DFT results

r2SCAN+rVV10 run on VMnLa2O6 (No. 148) finished: energy of formation = -3.19 eV/atom
r2SCAN meta-GGA run on Hg4KSb3 (No. 166) finished: energy of formation = -0.08 eV/atom
r2SCAN meta-GGA run on Cu2GeTe3 (No. 9) finished: energy of formation = -0.12 eV/atom; vs measured: Cu2GeTe3 (phase not stated): formation enthalpy = -92 kJ/mol (298 K, EMF)
r2SCAN meta-GGA run on Al2Ti (No. 194) finished: energy of formation = -0.39 eV/atom
HSE06 hybrid DFT run on MgBaK2Sb2 (No. 26) finished: energy of formation = -0.81 eV/atom
DFT (PBE) run on PtTm2 (No. 62) finished: energy of formation = -0.99 eV/atom
r2SCAN meta-GGA run on AgNaF4 (No. 140) finished: energy of formation = -1.89 eV/atom
r2SCAN meta-GGA run on MgPb5 (P-3m1), no spin finished: energy of formation = 0.04 eV/atom
HSE06 hybrid DFT run on ordered K0.75Na0.25F (No. 221) finished: energy of formation = -2.74 eV/atom
r2SCAN meta-GGA run on TcWK2O6 (No. 166) finished: energy of formation = -2.15 eV/atom
r2SCAN meta-GGA run on Zn2Mn2Th (No. 139) finished: energy of formation = -0.15 eV/atom
r2SCAN+rVV10 run on SrAs3 (C2/m) finished: energy of formation = -0.75 eV/atom